r2SCAN+rVV10 gives amorphous Si0.89Al0.11O0.669N0.851 (remark: a learned potential made the glass) a clamped-ion relative permittivity of 3.31 and a static dielectric constant of 7.30.
r2SCAN+rVV10 predicts that amorphous 29.3Ga2O3-49.6ZnO-21.1In2O3 (mol%) (remark: a learned potential made the glass) has a material density of 5.886 g/cm³, an E of 108.620 GPa, an avg. CN of cations of 4.791, a mean nearest-neighbour bond distance of 2.013 Å and a formation energy of -1.817 eV atom⁻¹.
HSE06 hybrid DFT gives a Cl atom occupying an O site (ClO) in amorphous Hf18.18Si18.18O45.45N18.18 (site-averaged, EF at the VBM, chemical potentials referenced to molecular Cl2 and O2) (remark: this method failed its lab check in oxides; a learned potential made the glass) a ΔHf of the defect, charge state +1 of 1.01 eV.
r2SCAN+rVV10 gives amorphous 78SiO2-9.9P2O5-12.1GeO2 (mol%) (remark: a learned potential made the glass; this method failed its lab check; its conductivities tend to be low) a harmonic (Allen-Feldman) thermal conductivity at 600 K of 0.919 W/m·K.
r2SCAN+D3 predicts that amorphous As27S39.4Se33.6 (remark: a learned potential made the glass) has a formation energy of 0.004 eV atom⁻¹.
r2SCAN meta-GGA predicts that amorphous Co80B13Hf7 (remark: a learned potential made the glass; this method failed its lab check) has a lattice thermal conductivity at 300 K of 0.78 W/m·K.
r2SCAN+rVV10 gives amorphous Al0.58Zr0.42O0.734N0.651 (remark: a learned potential made the glass) a glass-limit thermal conductivity at 300 K from Cahill's formula of 1.3 W/m·K, a glass-limit thermal conductivity from Cahill's formula for T ≫ ΘD of 1.6 W/m·K, a longitudinal speed of sound of 7.19 km/s and a transverse sound speed cT of 3.83 km/s.
r2SCAN+rVV10 gives amorphous 65.2HfO2-8.7Al2O3-17.4ZrO2-8.7BaO (mol%) (remark: a learned potential made the glass; this method failed its lab check; its conductivities tend to be low) a harmonic Allen-Feldman heat conductivity at 300 K of 0.773 W/m·K and a thermal diffusivity (300 K) of 0.322 mm²/s.
r2SCAN meta-GGA gives amorphous W78Ti22 (remark: a learned potential made the glass; some cells are partly ordered; this method failed its lab check) a κ_tot(300 K) of 5.52 W/m·K, a ke (T = 300 K) of 5.01 W/m·K and a lattice thermal conductivity at 300 K of 0.51 W/m·K.
r2SCAN with HSE06's shift gives amorphous Sb54Si14Se32 (remark: a learned potential made the glass) a refractive index at a wavelength of 1550 nm of 4.397.
r2SCAN+rVV10 gives amorphous Hf0.91Zr0.09O1.797N0.135 (remark: a learned potential made the glass) a harmonic specific heat at 100 K of 0.116 J/(g K), a harmonic specific heat at 150 K of 0.173 J/(g K), a harmonic specific heat at 200 K of 0.217 J/(g K), a harmonic specific heat at 250 K of 0.250 J/(g K), a harmonic specific heat at 300 K of 0.275 J/(g K) and a harmonic specific heat at 400 K of 0.306 J/(g K).
r2SCAN+rVV10 predicts that amorphous As27Se73 (remark: a learned potential made the glass; this method failed its lab check; its conductivities tend to be low) has a harmonic Allen-Feldman heat conductivity at 300 K of 0.143 W/m·K and a thermal diffusivity (300 K) of 0.107 mm²/s.